{"compound": "HgSnS2", "space_group": "P63mc", "method": "HSE06 hybrid DFT", "calculated energy gap [eV]": 0.96}